We ran r2SCAN on Bi₂ZnSrCs₂ [P4̄m2] and found that its ρ is 5.445 g/cm3, its ⟨dNN⟩ is 3.463 Å, its unit-cell parameter a is 5.271 Å, its c lattice constant is 9.186 Å and its ⟨d⟩ from the Zn site to its 4 NNs is 3.200 Å.
We ran PBEsol on In₂Sc₃LuN₆ [P3m1] and found that its ρ is 7.232 g/cm3, its ⟨dNN⟩ is 2.275 Å, its unit-cell parameter a is 3.240 Å, its c lattice constant is 15.75 Å and its ⟨d⟩ from the Lu site to its 6 NNs is 2.308 Å.
We ran r2SCAN on InAu [Pm3̄m] and found that its ρ is 12.54 g/cm3, its ⟨dNN⟩ is 2.993 Å, its unit-cell parameter a is 3.456 Å and its ⟨d⟩ from the Au site to its 8 NNs is 2.993 Å.
We ran HSE06 on Au₃Na₂KSbP [R3m] and found that its ρ is 6.739 g/cm3, its ⟨dNN⟩ is 2.757 Å, its unit-cell parameter a is 5.946 Å, its c lattice constant is 20.01 Å and its ⟨d⟩ from the P site to its 3 NNs is 2.400 Å.
We ran r2SCAN on InBPAs [Pmm2] and found that its ρ is 5.046 g/cm3, its ⟨dNN⟩ is 2.215 Å, its unit-cell parameter a is 3.627 Å, its cell parameter along the b axis is 3.705 Å, its c lattice constant is 5.669 Å and its ⟨d⟩ from the B site to its 4 NNs is 2.133 Å.
We ran r2SCAN on InTi₄SiN₂ [P6̄m2] and found that its ρ is 5.656 g/cm3, its ⟨dNN⟩ is 2.267 Å, its unit-cell parameter a is 3.031 Å, its c lattice constant is 13.38 Å and its ⟨d⟩ from the In site to its 12 NNs is 3.002 Å.
We ran r2SCAN on Hf₅Sc [P6̄2m] and found that its ρ is 11.51 g/cm3, its ⟨dNN⟩ is 3.124 Å, its unit-cell parameter a is 5.567 Å, its c lattice constant is 5.038 Å and its ⟨d⟩ from the Hf site to its 12 NNs is 3.170 Å.
When MnNi4Ga3 [R-3m] is calculated with r2SCAN, the ρ is 8.644 g/cm3, the ⟨dNN⟩ is 2.469 Å, the unit-cell parameter a is 4.071 Å, the c lattice constant is 20.04 Å and the average Ni-site bond length (first coordination sphere) is 2.595 Å.
We ran HSE06+D3 on AsSeBr [P2₁/m] and found that its ρ is 4.768 g/cm3, its ⟨dNN⟩ is 2.569 Å, its unit-cell parameter a is 6.468 Å, its cell parameter along the b axis is 3.779 Å, its c lattice constant is 6.664 Å and its angle β between the conventional lattice vectors a and c is 91.41 deg.
We ran PBEsol on RhCuAl4 [P4/mcc] and found that its ρ is 5.003 g/cm3, its ⟨dNN⟩ is 2.531 Å, its unit-cell parameter a is 5.855 Å, its c lattice constant is 5.314 Å and its ⟨d⟩ from the Rh site to its 10 NNs is 2.554 Å.
We ran r2SCAN on Al₃BSb₃As [Amm2] and found that its ρ is 4.435 g/cm3, its ⟨dNN⟩ is 2.393 Å, its unit-cell parameter a is 4.098 Å, its cell parameter along the b axis is 8.275 Å, its c lattice constant is 11.75 Å and its average distance between each Sb atom and its closest neighbour is 2.355 Å.
When CuW [Pmmn] is calculated with r2SCAN, the ρ is 14.70 g/cm3, the ⟨dNN⟩ is 2.605 Å, the unit-cell parameter a is 2.605 Å, the cell parameter along the b axis is 3.930 Å, the c lattice constant is 5.459 Å and the ⟨d⟩ from the W site to its 12 NNs is 2.726 Å.
When NbRuSi [P4/nmm] is calculated with r2SCAN, the ρ is 8.084 g/cm3, the ⟨dNN⟩ is 2.539 Å, the unit-cell parameter a is 3.791 Å, the c lattice constant is 6.347 Å and the ⟨d⟩ from the Ru site to its 12 NNs is 2.657 Å.
We ran r2SCAN on YPdCu2 [Fm-3m] and found that its ρ is 8.142 g/cm3, its ⟨dNN⟩ is 2.774 Å, its unit-cell parameter a is 6.407 Å, its average distance from Pd to its 8 nearest neighbors is 2.774 Å and its average distance from Y to its 8 nearest neighbors is 2.774 Å.
We ran r2SCAN on Au2CaSnSe2Te2 [C2] (remark: doubtful: the cells may differ in a second way, such as a distortion that only some of them made, so their differences needn't come from the stated change) and found that its ρ is 6.299 g/cm3, its unit-cell parameter a is 14.58 Å, its cell parameter along the b axis is 5.554 Å, its c lattice constant is 6.948 Å and its angle β between the conventional lattice vectors a and c is 115.2 deg.
We ran r2SCAN on ordered Ta₀.₂Nb₀.₈ [I4/mmm] and found that its ρ is 10.19 g/cm3, its ⟨dNN⟩ is 2.856 Å, its unit-cell parameter a is 3.303 Å, its c lattice constant is 16.52 Å and its average Nb-site bond length (first coordination sphere) is 2.981 Å.
When HgRhNiIn [F-43m] is calculated with r2SCAN, the ρ is 12.43 g/cm3, the ⟨dNN⟩ is 2.745 Å, the unit-cell parameter a is 6.340 Å and the ⟨d⟩ from the Hg site to its 8 NNs is 2.745 Å.
When L12 Co₃Ti (-2.4% (110) biaxial strain) is calculated with r2SCAN (remark: doubtful), the ρ is 8.332 g/cm3, the ⟨dNN⟩ is 2.475 Å, the shortest Co–neighbor distance in the first coordination shell is 2.475 Å, the longest Co–neighbour distance in the first coordination sphere is 2.585 Å and the strain along the (110) plane normal is 1.928 %.
We ran r2SCAN on Al₂Ru [Pnma] and found that its ρ is 6.204 g/cm3, its ⟨dNN⟩ is 2.560 Å, its unit-cell parameter a is 5.043 Å, its cell parameter along the b axis is 4.133 Å, its c lattice constant is 7.962 Å and its d_min(Ru–any atom) is 2.542 Å. As measured, Al2Ru (Fddd) has a density of 6.206 g/cm³ (X-ray).
When Hg₃SSeTe [Imm2] is calculated with r2SCAN, the ρ is 7.697 g/cm3, the ⟨dNN⟩ is 2.665 Å, the unit-cell parameter a is 4.425 Å, the cell parameter along the b axis is 4.425 Å, the c lattice constant is 18.52 Å and the ⟨d⟩ from the Hg site to its 4 NNs is 2.700 Å.
When Sr2CaF6 [Immm] is calculated with r2SCAN, the ρ is 3.987 g/cm3, the ⟨dNN⟩ is 2.410 Å, the unit-cell parameter a is 4.017 Å, the cell parameter along the b axis is 5.687 Å, the c lattice constant is 12.01 Å and the average distance from Sr to its 8 nearest neighbors is 2.490 Å.
When AlLaCa₂N [P4/mmm] is calculated with r2SCAN, the ρ is 3.525 g/cm3, the ⟨dNN⟩ is 2.680 Å, the unit-cell parameter a is 4.930 Å, the c lattice constant is 5.041 Å and the ⟨d⟩ from the Al site to its 12 NNs is 3.512 Å.
When AlGa₂BP₄ [R3m] is calculated with r2SCAN, the ρ is 3.435 g/cm3, the ⟨dNN⟩ is 2.212 Å, the unit-cell parameter a is 3.709 Å, the c lattice constant is 36.65 Å and the average P-site bond length (first coordination sphere) is 2.274 Å.
When CuAu-ordered InAgSe₂ is calculated with HSE06, the ρ is 5.610 g/cm3, the ⟨dNN⟩ is 2.625 Å, the unit-cell parameter a is 4.216 Å, the c lattice constant is 6.339 Å and the ⟨d⟩ from the In site to its 4 NNs is 2.612 Å. Experiment gives InAgSe2 (chalcopyrite, I-42d) a density of 5.81 g/cm³ (X-ray).
When ordered Mg₀.₂Hg₀.₈S₀.₂Se₀.₈ [R3m] is calculated with r2SCAN, the ρ is 6.926 g/cm3, the ⟨dNN⟩ is 2.613 Å, the unit-cell parameter a is 4.308 Å, the c lattice constant is 52.55 Å and the ⟨d⟩ from the Hg site to its 4 NNs is 2.647 Å.
We ran r2SCAN on SnZnBeSiAs₄ [I4̄] and found that its ρ is 4.923 g/cm3, its ⟨dNN⟩ is 2.369 Å, its unit-cell parameter a is 5.582 Å, its c lattice constant is 11.28 Å and its ⟨d⟩ from the Sn site to its 4 NNs is 2.593 Å.
When NiO [P3m1] is calculated with r2SCAN, the ρ is 5.624 g/cm3, the ⟨dNN⟩ is 1.917 Å, the unit-cell parameter a is 3.096 Å and the ⟨d⟩ from the Ni site to its 4 NNs is 1.930 Å. Experimentally, NiO (bunsenite, Fm-3m) has a density of 6.809 g/cm³ (X-ray).
When TaNbTiC₃ [Imm2] is calculated with PBEsol, the ρ is 9.305 g/cm3, the ⟨dNN⟩ is 2.182 Å, the unit-cell parameter a is 3.112 Å, the cell parameter along the b axis is 4.397 Å, the c lattice constant is 9.331 Å and the ⟨d⟩ from the Nb site to its 6 NNs is 2.212 Å.
When CdAg₂GeS₂Se₂ [C2] is calculated with HSE06, the ρ is 5.199 g/cm3, the ⟨dNN⟩ is 2.393 Å, the unit-cell parameter a is 13.27 Å, the cell parameter along the b axis is 5.749 Å, the c lattice constant is 5.761 Å and the angle β between the conventional lattice vectors a and c is 115.1 deg.
When Ga₂Te₃ [I4₁md] is calculated with r2SCAN, the ρ is 4.850 g/cm3, the ⟨dNN⟩ is 2.603 Å, the unit-cell parameter a is 7.748 Å, the c lattice constant is 11.91 Å and the ⟨d⟩ from the Ga site to its 4 NNs is 2.645 Å. In the lab, Ga2Te3 (zinc blende, F-43m) shows a density of 5.57 g/cm³.
When NiPtHfSi₂ [I4̄m2] is calculated with r2SCAN, the ρ is 11.10 g/cm3, the ⟨dNN⟩ is 2.431 Å, the unit-cell parameter a is 3.815 Å, the c lattice constant is 10.04 Å and the ⟨d⟩ from the Pt site to its 4 NNs is 2.353 Å.
When Cu₃GeS₄ [I4̄2m] is calculated with r2SCAN, the ρ is 4.525 g/cm3, the ⟨dNN⟩ is 2.263 Å, the unit-cell parameter a is 5.232 Å, the c lattice constant is 10.50 Å and the ⟨d⟩ from the Cu site to its 4 NNs is 2.271 Å.